When non-crystalline Si0.55Al0.32La0.13O1.12N0.44 is calculated with r2SCAN+rVV10 (remark: a learned potential made the glass), the mass per unit volume is 3.423 g cm⁻³, the modulus of elasticity in tension is 126 GPa, the mean cation coordination number is 4.51, the average bond length is 1.907 Å and the ΔE_form is -2.58 eV/atom.
We ran r2SCAN+rVV10 on amorphous Hf51Si25Ti19Al5 oxide (remark: a learned potential made the glass) and found that its mass per unit volume is 6.364 g cm⁻³, its modulus of elasticity in tension is 124 GPa, its mean cation coordination number is 5.52, its average bond length is 1.976 Å and its ΔE_form is -3.41 eV/atom.
When amorphous Mo65Si35 is calculated with r²SCAN (remark: a learned potential made the glass), the mass per unit volume is 8.084 g cm⁻³, the average coordination number Z is 12.3, the average bond length is 2.782 Å and the ΔE_form is -0.0882 eV/atom.
We ran r²SCAN on a-Fe53Ni32Zr15 (at.%) (remark: a learned potential made the glass) and found that its mass per unit volume is 7.863 g cm⁻³, its average coordination number Z is 12.4, its average bond length is 2.652 Å and its ΔE_form is -0.0422 eV/atom.